DFT results

| compound | symmetry | system | functional | calculated bandgap [eV] |
|---|---|---|---|---|
| (100)-oriented Pb3SeTe2 surface | Pmmn | 4.5 Å film | r2SCAN meta-GGA | 1.32 |